Computed values

Formula & Symmetry & Theory & Remark & Result \\
\hline
C₁₅H₁₃F₂NO₄ & P1̄, triclinic & r2SCAN+rVV10 & - & mean Bader basin volume (C) 8.5 Å³; mean Bader basin volume (H) 6.2 Å³; mean Bader basin volume (O) 15.3 Å³; mean Bader basin volume (N) 15.4 Å³; mean Bader basin volume (F) 15.2 Å³ \\
AlFeLa₄ & P1̄, triclinic & r²SCAN & - & largest spin moment within a sphere 2.49 μB \\
CaTlRb₂Br₅ & P4/mmm, tetragonal & r2SCAN+rVV10 & - & electron mass (in the ab plane) 0.46 m_e \\
ZrRb₂S₃ & Cmcm, orthorhombic & r2SCAN+rVV10 & - & hole mass (along c) 0.36 m_e; hole mass (along b) 1.3 m_e; hole mass (along a) 23 m_e \\
V₄CAs₂N & P3̄m1, trigonal & r²SCAN & - & interband ε2 (0.5 eV) 79; interband ε2 (0.75 eV) 48; interband ε2 (1 eV) 44; interband ε2 (1.25 eV) 40; interband ε2 (1.5 eV) 32; interband ε2 (2 eV) 21 \\
TiCu8Zn2 & C2/m & r²SCAN & - & unscreened plasma energy of free electrons 3.97 eV; least unscreened plasma energy over polarisations 3.43 eV; lowest plasmon 11.98 eV; plasmonic quality −ε1/ε2 at 633 nm 0.27; sunlight absorbed by an opaque piece 33 %; daylight through a 10 nm film 13 % \\
Co₂NbTi₅Zr₂ & P4/mbm, tetragonal & r²SCAN & - & interband ε2 (0.5 eV) 95; interband ε2 (0.75 eV) 66; interband ε2 (1 eV) 52; interband ε2 (1.25 eV) 39; interband ε2 (1.5 eV) 31; interband ε2 (2 eV) 27 \\
Sn₂RuNiTa₂ & I4̄2d, tetragonal & r²SCAN & - & hole mass (in the ab plane) 0.62 m_e; hole mass (along c) 0.70 m_e \\
SnCoTb & Pnma, orthorhombic & r²SCAN & - & bulk modulus 77 GPa \\
IrSc₃O₇ & C222₁, orthorhombic & HSE & - & sizes of the largest moments within atomic spheres (Ir) 0.91 μB; sizes of the largest moments within atomic spheres (O) 0.15 μB \\
PdAg4Au & C2/m & r²SCAN & metallic, and in good metals electrons carry most of the heat & bulk over shear modulus 3.52; longitudinal sound speed 3.74 km/s; transverse sound speed 1.70 km/s; mean sound speed 1.92 km/s; Debye temperature 222 K; minimum lattice thermal conductivity 0.60 W/(m K) \\
La2Ir4ZnP3 & P-4m2 & r²SCAN & - & states at Fermi level with spin-orbit coupling 0.44 per eV per atom; cohesive energy with spin-orbit coupling 5.47 eV/atom \\
Zr2Pd2Zn & P4/mbm & r²SCAN & - & states at the Fermi level 0.73 per eV per atom \\
C₁₂H₁₂N₈NiO & P1̄, triclinic & r2SCAN+rVV10 & - & formation energy 0.01 eV per atom \\
RbCs₅I₆ & C2/m, monoclinic & r2SCAN+rVV10 & - & calculated least direct gap with spin-orbit coupling 4.12 eV \\
CsEr6CI12 & R-3 & r2SCAN+rVV10 & - & bulk modulus 23 GPa \\